HSE06-D3//r²SCAN+rVV10 gives SiF4 adsorbate on a dried a-SiO2 slab with strained, exposed Si and 1.4 free OH groups/nm² (non-dissociative adsorption, θ = 0.69 nm⁻²) (remark: the same calculation in r2SCAN+rVV10 missed its lab check; one small patch, and a learned potential made the glass; the surface is metastable, as it has a lower form; at best metastable, as a reacted form is lower in r2SCAN+rVV10) an energy of adsorption, negative when adsorption is favorable of -0.46 eV.
r²SCAN+rVV10 predicts that GeH4 on Si(100)-(2×1) bearing an OH–H pair on every dimer in the same-side (non-alternating) arrangement along the row (non-dissociative adsorption, θ = 0.85 nm⁻²) (remark: not checked against measurements) has an energy of adsorption, negative when adsorption is favorable of -0.25 eV.